Task: estimate the LDA result for BaNbSbO<sub>6</sub> (Cm) (remark: doubtful).
Answer: hole effective mass m<sub>h</sub>* harmonically averaged over directions 3.058 m₀

Q: What does PBEsol give for ordered AlAs<sub>0.5</sub>Sb<sub>0.5</sub> (Pmm2) (remark: doubtful)?
A: The ε(0) is 12.9.

Task: estimate the r²SCAN+D3(BJ) result for ordered WS<sub>1.5</sub>Te<sub>0.5</sub> (P3m1) (ε_[11-20] = -1%, uniaxial).
Answer: lowest q = 0 optical phonon frequency ν<sub>opt</sub> (minus sign if imaginary) 24.91 cm⁻¹

Task: estimate the r²SCAN+SOC result for HfTa<sub>2</sub>Ge<sub>2</sub>Si<sub>4</sub> (C222).
Answer: computed bandgap energy 0.00 eV

Task: estimate the vdW-DF2 result for Pb<sub>2</sub>MnTeO<sub>6</sub> (Fm-3m) (remark: not the ground state).
Answer: maximum atom-resolved spin moment 2.761 μ_B

Task: estimate the v2-sregTM result for Ti<sub>2</sub>WMoS<sub>2</sub>Se<sub>6</sub> (Pmm2) (biaxially strained by -2% in the (010) plane).
Answer: electronic density of states near the Fermi level (within about 0.4 eV) 0.530 states/eV per atom

Q: What does PET-OMat-S+D3(BJ) (machine-learned potential) give for Cu2Ga2Se3S (C2) (at 2 GPa) (remark: without LO-TO splitting)?
A: The highest-frequency Γ mode without LO–TO splitting is 340 cm⁻¹.

Task: estimate the r²SCAN result for Ra2ZnF6 (P-3m1) (remark: without LO-TO splitting).
Answer: highest-frequency Γ mode without LO–TO splitting 433 cm⁻¹

Task: estimate the rev-vdW-DF2 result for TiSTe (P6<sub>3</sub>mc).
Answer: lowest q = 0 optical phonon frequency ν<sub>opt</sub> (minus sign if imaginary) 20.00 cm⁻¹

Q: What does MGGAC give for Ba3As5PN8O6 (P1)?
A: The electron band mass is 0.47 m₀.

Task: estimate the LDA result for Sn<sub>2</sub>TiS<sub>3</sub>Se<sub>3</sub> (P3m1).
Answer: V/N 21.8 Å³/atom

Q: What does r²SCAN give for RhCu<sub>2</sub>Al (P4/mmm)?
A: The formation energy per atom is -0.46 eV/atom.

Q: What does SevenNet-0 (machine-learned potential) give for Ta<sub>3</sub>Pd<sub>2</sub> (I4/mmm) (biaxially strained by +2% in the (001) plane)?
A: The lowest q = 0 optical phonon frequency ν<sub>opt</sub> (minus sign if imaginary) is 75.52 cm⁻¹.

Task: estimate the r²SCAN result for AlB2-type TiB<sub>2</sub>.
Answer: 300 K lattice-scattering resistivity in the basal plane 6.274 micro-ohm cm, c-axis electron-phonon resistivity at 300 K 7.923 micro-ohm cm, electron-phonon coupling strength λ 0.119 and conduction-electron mean free path at 300 K 37.12 nm
Experimentally, TiB2 (P6/mmm) has a resistivity of 9 μΩ cm (298 K) and a resistivity of 6.5 μΩ cm (single crystal, along c, 293 K).

Task: estimate the PET-OMAD-S (machine-learned potential) result for GaAlAsSb (Pmm2).
Answer: bulk modulus K 56 GPa

Task: estimate the AM05 result for CdLaCuGa<sub>2</sub> (I-4m2).
Answer: formation energy per atom -0.42 eV/atom